Relaxed structures from a DFT study of As on Ga's site at the P core of the 90° Shockley partial in GaP (F-43m)

They can include metastable forms and reference structures, such as a clean host or a free molecule. Learned potentials proposed many of the starting structures, and made any amorphous part.

The defect in the dipole's cell (AsGa287P288, charge +2), relaxed in r2SCAN:
576
Lattice="18.8726 -18.9398 0.0166 21.1277 18.9398 -0.0294 0 0 15.4207" pbc="T T T"
P 19.653 -16.177 0.033
Ga 21.854 -15.373 0.029
P 15.074 -13.018 0.032
P 21.751 -13.016 0.018
Ga 17.305 -12.223 0.028
Ga 23.944 -12.193 0.006
P 10.564 -9.886 0.038
P 17.275 -9.858 0.018
Ga 12.801 -9.068 0.017
Ga 19.505 -9.071 0.011
P 19.538 -6.706 0.005
Ga 28.342 -5.998 -0.001
Ga 8.27 -5.899 0.026
Ga 15.097 -5.911 0.009
P 34.797 -3.609 -0.007
P 8.184 -3.53 0.027
P 15.218 -3.546 0.003
Ga 3.663 -2.764 0.027
Ga 17.489 -2.759 -0.001
P 17.816 -0.406 -0.003
P 36.659 -0.417 0.038
Ga 1.066 0.403 0.036
P 34.082 2.701 0.017
P 7.34 2.784 -0.003
P 13.802 2.896 -0.006
Ga 16.008 3.618 -0.009
Ga 36.3 3.56 0.014
P 29.435 5.847 0.03
P 22.683 5.925 -0.01
P 16.071 5.958 -0.003
Ga 18.279 6.735 -0.011
Ga 24.926 6.699 -0.004
Ga 31.687 6.652 0.024
P 18.293 9.088 -0.006
P 24.958 9.067 -0.001
Ga 13.877 9.824 0.012
Ga 20.505 9.876 -0.007
Ga 27.195 9.852 0.013
P 13.842 12.166 0.044
P 20.463 12.239 -0.005
P 27.169 12.225 0.003
Ga 16.029 12.981 -0.013
Ga 22.681 13.019 -0.005
P 22.572 15.382 -0.006
Ga 18.096 16.162 0.001
Ga 30.559 -2.955 0.135
P 3.328 -0.404 0.073
Ga 7.593 0.416 0.074
Ga 29.421 3.457 0.065
Ga 13.41 0.599 0.202
P 31.034 -0.678 0.508
Ga 11.128 0.605 1.347
P 32.954 -0.51 1.622
P 11.764 -3.444 1.81
P 27.637 -0.475 1.844
Ga 23.405 0.405 1.84
P 10.555 2.846 1.839
P 25.045 -12.979 1.921
Ga 20.649 -12.221 1.945
P 20.611 -9.863 1.937
P 27.217 -9.859 1.911
Ga 16.153 -9.078 1.949
Ga 22.824 -9.07 1.931
Ga 29.437 -9.137 1.919
P 29.42 -6.809 1.916
P 9.451 -6.651 1.949
P 16.192 -6.702 1.947
P 22.846 -6.714 1.924
Ga 18.439 -5.918 1.935
Ga 25.061 -5.943 1.916
Ga 11.707 -5.839 1.889
P 18.563 -3.551 1.935
P 25.141 -3.583 1.906
Ga 27.353 -2.835 1.908
Ga 33.65 -2.779 1.872
Ga 14.107 -2.718 1.91
Ga 20.812 -2.749 1.915
P 21.134 -0.395 1.894
Ga 16.81 0.419 1.935
Ga 37.77 0.418 1.938
P 4.082 2.765 1.939
P 17.037 2.773 1.92
P 23.695 2.758 1.897
Ga 25.979 3.515 1.901
Ga 6.245 3.62 1.901
Ga 19.259 3.57 1.915
Ga 12.722 3.687 1.908
P 19.359 5.929 1.917
P 26.055 5.889 1.916
P 12.767 6.008 1.923
Ga 8.369 6.749 1.877
Ga 14.984 6.733 1.926
Ga 21.582 6.722 1.917
P 14.986 9.074 1.936
P 21.613 9.085 1.92
P 28.336 9.053 1.94
Ga 17.187 9.866 1.921
Ga 23.841 9.87 1.924
P 17.145 12.222 1.914
P 23.813 12.238 1.925
Ga 19.345 13.018 1.923
Ga 26.043 13.032 1.931
P 19.234 15.381 1.92
Ga 21.433 16.169 1.92
P 21.133 18.534 1.936
P 16.337 -16.168 1.96
Ga 18.555 -15.367 1.962
P 18.434 -13.012 1.952
Ga 13.915 -12.273 1.963
P 13.91 -9.882 1.951
Ga 9.442 -9.051 1.962
Ga 31.612 -6.044 2.007
P 4.829 -3.539 1.961
Ga 7.06 -2.709 1.989
P 14.59 -0.388 1.979
Ga 4.45 0.414 1.991
P 30.495 2.613 2.036
Ga 32.851 3.351 1.954
P 32.808 5.783 1.952
Ga 28.313 6.66 1.958
P 31.542 -3.715 2.099
P 6.744 -0.347 2.106
Ga 29.817 0.324 2.25
P 11.321 -0.364 3.574
As 34.518 0.332 3.699
Ga 26.581 0.379 3.735
Ga 26.117 -9.106 3.843
P 26.113 -6.769 3.844
P 12.813 -6.645 3.847
Ga 28.333 -6.086 3.842
P 28.32 -3.768 3.822
P 21.879 -3.555 3.844
P 34.821 -3.54 3.793
Ga 24.105 -2.768 3.833
Ga 10.736 -2.672 3.787
P 24.372 -0.41 3.811
Ga 20.068 0.412 3.844
P 13.75 2.782 3.819
P 20.342 2.767 3.838
P 7.297 2.889 3.848
Ga 15.961 3.566 3.845
Ga 22.589 3.561 3.828
Ga 9.487 3.682 3.786
P 22.694 5.927 3.838
P 9.474 6.011 3.8
Ga 18.261 6.712 3.844
Ga 24.937 6.71 3.84
Ga 11.68 6.765 3.847
P 11.672 9.096 3.846
P 18.285 9.07 3.844
P 24.976 9.085 3.847
Ga 20.498 9.864 3.847
P 20.459 12.226 3.848
Ga 16.043 13.022 3.829
P 22.561 15.373 3.849
P 19.663 -16.17 3.892
Ga 21.864 -15.367 3.882
P 15.082 -13.031 3.889
P 21.753 -13.014 3.873
Ga 17.315 -12.228 3.88
Ga 23.953 -12.22 3.861
P 10.562 -9.885 3.883
P 17.28 -9.865 3.872
P 23.91 -9.872 3.857
Ga 19.509 -9.075 3.865
Ga 12.793 -9.042 3.867
P 19.542 -6.712 3.859
Ga 15.078 -5.884 3.871
Ga 21.767 -5.917 3.851
Ga 8.337 -5.802 3.881
P 15.171 -3.508 3.876
P 8.356 -3.381 3.884
Ga 3.644 -2.773 3.879
Ga 17.463 -2.743 3.858
P 3.333 -0.409 3.884
P 17.801 -0.391 3.892
Ga 1.099 0.414 3.873
Ga 13.536 0.416 3.902
P 27.073 2.707 3.854
P 34.12 2.707 3.916
Ga 29.407 3.448 3.949
Ga 36.364 3.55 3.874
P 29.43 5.84 3.909
P 16.049 5.922 3.851
Ga 31.683 6.655 3.863
Ga 13.892 9.831 3.868
Ga 27.218 9.887 3.859
P 13.871 12.17 3.894
P 27.22 12.278 3.853
Ga 22.675 13.01 3.85
Ga 18.139 16.177 3.856
Ga 30.441 -2.921 4.039
P 36.834 -0.37 3.961
Ga 7.713 0.59 4.076
P 29.895 -0.611 4.559
Ga 9.992 0.601 5.214
P 27.827 -0.603 5.476
Ga 27.346 -2.906 5.733
Ga 33.766 -2.813 5.741
P 33.532 -0.407 5.682
Ga 23.357 0.421 5.748
P 10.531 2.845 5.696
Ga 12.734 3.607 5.747
Ga 8.379 6.751 5.743
Ga 18.57 -15.358 5.828
P 18.439 -13.004 5.813
P 25.051 -12.973 5.799
Ga 13.959 -12.217 5.812
Ga 20.654 -12.218 5.803
P 20.613 -9.86 5.795
P 13.929 -9.845 5.793
P 27.229 -9.848 5.771
Ga 9.441 -9.051 5.808
Ga 16.17 -9.062 5.797
Ga 22.825 -9.07 5.783
Ga 29.444 -9.101 5.791
P 29.44 -6.764 5.79
P 9.45 -6.652 5.807
P 16.203 -6.696 5.787
P 22.846 -6.716 5.779
Ga 25.062 -5.955 5.771
Ga 31.647 -6.015 5.836
Ga 18.447 -5.914 5.784
Ga 11.704 -5.838 5.792
P 4.812 -3.56 5.799
P 18.567 -3.551 5.777
P 25.133 -3.602 5.765
P 11.756 -3.439 5.79
Ga 20.814 -2.751 5.771
Ga 7.035 -2.728 5.795
Ga 14.077 -2.694 5.826
P 21.123 -0.396 5.772
Ga 4.332 0.421 5.828
Ga 16.691 0.416 5.822
P 4.08 2.777 5.798
P 17.023 2.765 5.774
P 23.674 2.77 5.764
Ga 25.945 3.55 5.754
Ga 6.255 3.624 5.801
Ga 19.254 3.56 5.765
P 19.356 5.923 5.77
P 26.042 5.914 5.775
P 32.856 5.905 5.794
P 12.759 5.952 5.76
Ga 14.97 6.717 5.778
Ga 21.582 6.713 5.767
Ga 28.299 6.684 5.81
P 14.982 9.063 5.792
P 21.612 9.077 5.773
P 28.331 9.069 5.793
Ga 17.185 9.86 5.765
Ga 23.84 9.859 5.775
P 17.149 12.218 5.752
P 23.808 12.226 5.776
Ga 19.353 13.011 5.777
Ga 26.036 13.015 5.777
P 19.248 15.374 5.779
Ga 21.45 16.172 5.785
P 21.232 18.543 5.808
P 16.353 -16.157 5.85
P 31.624 -3.666 5.895
P 6.543 -0.395 5.869
P 14.388 -0.336 5.938
Ga 37.895 0.447 5.867
P 30.697 2.71 5.898
Ga 32.936 3.541 5.855
Ga 31.315 0.426 6.126
P 9.798 -0.387 7.43
Ga 26.835 0.389 7.538
Ga 10.413 -2.697 7.637
P 24.526 -0.403 7.605
Ga 34.59 0.402 7.62
Ga 9.496 3.648 7.638
Ga 21.87 -15.363 7.747
P 15.085 -13 7.748
P 21.763 -13.006 7.731
Ga 17.317 -12.212 7.741
Ga 23.955 -12.181 7.718
P 10.561 -9.869 7.74
P 17.281 -9.849 7.73
P 23.928 -9.834 7.711
Ga 12.802 -9.06 7.724
Ga 19.511 -9.064 7.722
Ga 26.143 -9.062 7.698
P 12.839 -6.68 7.701
P 19.542 -6.701 7.716
P 26.162 -6.71 7.699
Ga 28.38 -5.956 7.71
Ga 8.269 -5.898 7.736
Ga 15.097 -5.908 7.718
Ga 21.771 -5.91 7.707
P 28.445 -3.59 7.694
P 34.841 -3.622 7.678
P 8.184 -3.529 7.737
P 15.216 -3.543 7.713
P 21.888 -3.545 7.699
Ga 3.673 -2.766 7.743
Ga 17.486 -2.758 7.709
Ga 24.119 -2.752 7.683
P 17.813 -0.405 7.708
P 36.786 -0.413 7.732
Ga 20.05 0.414 7.687
P 27.109 2.733 7.654
P 7.34 2.786 7.709
P 20.331 2.768 7.696
P 13.802 2.896 7.703
Ga 16.008 3.618 7.7
Ga 22.576 3.569 7.69
Ga 36.334 3.585 7.743
P 22.682 5.928 7.7
P 29.434 5.858 7.735
P 9.469 5.982 7.664
P 16.072 5.959 7.705
Ga 11.68 6.728 7.686
Ga 18.279 6.738 7.696
Ga 24.925 6.703 7.705
Ga 31.68 6.678 7.722
P 11.674 9.062 7.689
P 18.293 9.093 7.697
P 24.957 9.07 7.709
Ga 13.882 9.83 7.72
Ga 20.508 9.873 7.702
Ga 27.194 9.854 7.721
P 20.469 12.233 7.706
P 27.168 12.226 7.712
Ga 16.053 12.965 7.686
Ga 22.687 13.016 7.708
P 22.582 15.378 7.712
Ga 18.14 16.154 7.711
P 19.673 -16.17 7.758
P 3.373 -0.403 7.799
Ga 1.132 0.414 7.785
Ga 7.592 0.418 7.79
P 34.108 2.729 7.753
Ga 29.418 3.47 7.778
P 13.855 12.177 7.752
Ga 30.668 -2.884 7.883
Ga 13.41 0.599 7.911
P 31.29 -0.589 8.375
Ga 11.128 0.603 9.059
P 33.332 -0.591 9.342
P 11.764 -3.443 9.52
P 27.685 -0.462 9.524
Ga 23.4 0.41 9.547
P 10.555 2.845 9.548
P 25.049 -12.975 9.633
P 20.616 -9.858 9.647
P 27.222 -9.853 9.622
Ga 22.829 -9.064 9.64
Ga 29.443 -9.133 9.628
P 29.432 -6.802 9.626
P 22.854 -6.708 9.632
Ga 18.44 -5.914 9.645
Ga 25.071 -5.934 9.623
Ga 11.707 -5.837 9.599
P 25.159 -3.573 9.609
P 18.561 -3.548 9.644
Ga 33.752 -2.913 9.622
Ga 27.376 -2.824 9.611
Ga 14.107 -2.717 9.62
Ga 20.81 -2.746 9.623
P 21.131 -0.392 9.603
Ga 16.809 0.42 9.646
P 17.036 2.774 9.63
P 23.693 2.762 9.606
Ga 25.977 3.52 9.611
Ga 6.249 3.623 9.616
Ga 19.258 3.573 9.625
Ga 12.722 3.686 9.617
P 32.797 5.836 9.644
P 19.357 5.932 9.627
P 26.054 5.894 9.626
P 12.768 6.007 9.631
Ga 14.985 6.73 9.634
Ga 21.582 6.723 9.629
Ga 8.372 6.753 9.588
P 14.987 9.069 9.643
P 21.613 9.085 9.633
P 28.335 9.058 9.649
Ga 17.19 9.86 9.63
Ga 23.841 9.869 9.637
P 17.149 12.214 9.628
P 23.814 12.236 9.64
Ga 19.35 13.007 9.635
Ga 26.044 13.03 9.645
P 19.242 15.367 9.639
Ga 21.437 16.169 9.637
P 16.344 -16.165 9.686
Ga 18.559 -15.362 9.681
P 18.438 -13.007 9.665
Ga 13.916 -12.252 9.673
Ga 20.653 -12.216 9.656
P 13.911 -9.867 9.659
Ga 16.155 -9.07 9.659
Ga 9.44 -9.045 9.672
P 16.193 -6.697 9.657
P 9.451 -6.647 9.659
Ga 31.628 -6.05 9.722
P 4.831 -3.541 9.679
Ga 7.062 -2.711 9.704
P 14.589 -0.387 9.689
Ga 4.464 0.415 9.724
Ga 37.786 0.418 9.676
P 4.088 2.766 9.658
Ga 32.84 3.435 9.666
Ga 28.311 6.667 9.668
P 21.146 18.533 9.651
P 31.587 -3.712 9.834
P 6.753 -0.347 9.826
P 30.491 2.653 9.752
Ga 29.844 0.362 9.992
P 11.323 -0.365 11.285
Ga 26.593 0.378 11.42
Ga 34.308 0.389 11.45
P 28.318 -3.779 11.523
P 21.879 -3.554 11.547
Ga 24.104 -2.767 11.531
Ga 10.738 -2.672 11.499
P 24.38 -0.409 11.507
P 36.607 -0.411 11.525
P 13.751 2.781 11.529
P 20.341 2.769 11.548
Ga 22.589 3.562 11.539
Ga 9.487 3.678 11.498
P 9.472 6.007 11.51
P 19.66 -16.175 11.608
Ga 21.859 -15.37 11.597
P 15.073 -13.024 11.594
P 21.749 -13.017 11.584
Ga 17.306 -12.228 11.589
Ga 23.949 -12.223 11.572
P 10.56 -9.876 11.594
P 17.278 -9.864 11.581
P 23.907 -9.875 11.567
Ga 19.507 -9.075 11.574
Ga 26.114 -9.11 11.553
Ga 12.793 -9.037 11.58
P 26.11 -6.774 11.551
P 19.542 -6.712 11.567
P 12.813 -6.641 11.558
Ga 28.33 -6.096 11.551
Ga 15.078 -5.882 11.582
Ga 21.766 -5.916 11.557
Ga 8.338 -5.804 11.595
P 34.83 -3.609 11.574
P 15.171 -3.506 11.587
P 8.357 -3.383 11.598
Ga 3.639 -2.773 11.595
Ga 17.463 -2.742 11.569
P 3.317 -0.411 11.604
P 17.801 -0.389 11.603
Ga 1.075 0.405 11.603
Ga 13.537 0.415 11.613
Ga 20.067 0.413 11.554
P 27.071 2.709 11.561
P 34.058 2.737 11.567
P 7.298 2.886 11.561
Ga 15.961 3.565 11.556
Ga 36.306 3.554 11.569
P 16.048 5.921 11.561
P 22.694 5.927 11.551
P 29.425 5.854 11.62
Ga 18.261 6.712 11.556
Ga 24.938 6.709 11.554
Ga 31.678 6.668 11.579
Ga 11.678 6.757 11.556
P 11.667 9.085 11.555
P 18.283 9.07 11.558
P 24.977 9.084 11.56
Ga 13.888 9.81 11.578
Ga 20.496 9.863 11.562
Ga 27.219 9.886 11.573
P 13.868 12.141 11.607
P 20.456 12.225 11.566
P 27.221 12.277 11.567
Ga 16.045 12.974 11.562
Ga 22.671 13.01 11.565
P 22.556 15.372 11.568
Ga 18.119 16.171 11.555
Ga 29.397 3.466 11.671
Ga 30.437 -2.935 11.758
Ga 7.718 0.588 11.796
P 29.854 -0.627 12.232
Ga 9.991 0.599 12.924
P 27.802 -0.62 13.172
Ga 27.321 -2.926 13.427
P 33.395 -0.46 13.4
P 10.532 2.842 13.407
P 16.305 -16.178 13.532
Ga 18.53 -15.38 13.528
P 18.421 -13.021 13.52
P 25.045 -12.98 13.51
Ga 13.947 -12.221 13.521
Ga 20.639 -12.23 13.512
P 20.603 -9.87 13.504
P 27.218 -9.861 13.482
P 13.926 -9.848 13.504
Ga 9.443 -9.057 13.526
Ga 16.166 -9.064 13.507
Ga 22.815 -9.079 13.492
Ga 29.433 -9.12 13.501
P 29.42 -6.789 13.5
P 9.452 -6.656 13.522
P 16.203 -6.697 13.497
P 22.835 -6.724 13.487
Ga 31.627 -6.054 13.542
Ga 25.051 -5.966 13.478
Ga 18.446 -5.915 13.494
Ga 11.705 -5.839 13.505
P 4.81 -3.562 13.511
P 18.569 -3.551 13.486
P 25.111 -3.612 13.465
P 11.757 -3.44 13.502
Ga 20.816 -2.752 13.478
Ga 33.707 -2.82 13.485
Ga 7.033 -2.728 13.507
Ga 14.078 -2.694 13.538
P 21.129 -0.397 13.478
Ga 4.323 0.415 13.541
Ga 16.691 0.416 13.534
Ga 23.366 0.417 13.452
Ga 37.691 0.398 13.497
P 4.078 2.772 13.509
P 17.023 2.766 13.486
P 23.675 2.767 13.474
Ga 25.946 3.544 13.467
Ga 32.915 3.532 13.53
Ga 6.252 3.619 13.511
Ga 12.734 3.604 13.458
Ga 19.254 3.56 13.477
P 12.757 5.949 13.471
P 19.356 5.922 13.482
P 26.045 5.91 13.488
P 32.844 5.899 13.504
Ga 8.373 6.741 13.452
Ga 14.969 6.712 13.49
Ga 21.582 6.713 13.479
Ga 28.3 6.685 13.528
P 14.98 9.055 13.506
P 21.611 9.077 13.486
P 28.331 9.068 13.508
Ga 17.183 9.851 13.486
Ga 23.84 9.858 13.487
P 17.144 12.204 13.488
P 23.807 12.225 13.488
Ga 19.339 13.017 13.49
Ga 26.035 13.014 13.489
P 19.223 15.381 13.493
Ga 21.422 16.177 13.493
P 21.101 18.539 13.49
P 31.586 -3.723 13.606
P 6.535 -0.397 13.581
P 14.388 -0.336 13.65
P 30.676 2.699 13.598
Ga 31.217 0.389 13.815
P 9.8 -0.388 15.139
Ga 10.413 -2.697 15.348
P 24.524 -0.411 15.314
Ga 26.833 0.378 15.257
Ga 9.495 3.646 15.348
P 23.913 -9.849 15.421
Ga 26.125 -9.084 15.408
P 12.839 -6.685 15.413
P 26.131 -6.739 15.41
Ga 21.766 -5.916 15.417
P 28.36 -3.649 15.396
P 21.884 -3.55 15.409
Ga 24.115 -2.759 15.393
Ga 34.402 0.335 15.373
Ga 20.056 0.411 15.397
P 27.11 2.723 15.367
P 20.333 2.765 15.407
Ga 22.578 3.565 15.401
P 9.466 5.978 15.374
Ga 11.677 6.724 15.397
P 11.669 9.057 15.401
